First-principles data

At the optB88-vdW//rev-vdW-DF2 level, the bond scission of adsorbed SiCl4 that gives SiCl3* and Cl* on molybdenum (321) (remark: the same calculation in rev-vdW-DF2 missed its lab check; further bonds break past the saddle) shows an activation energy from the adsorbed reactant of 0.02 eV and an apparent activation barrier, referenced to the gas-phase reactant of -0.84 eV.
At the r2SCAN+rVV10//rev-vdW-DF2 level, the bond scission of adsorbed HCOOH that gives HCOO* and H* on ruthenium (10-11) (remark: the same calculation in rev-vdW-DF2 missed its lab check) shows an activation energy from the adsorbed reactant of 0.55 eV and an apparent activation barrier, referenced to the gas-phase reactant of -0.81 eV.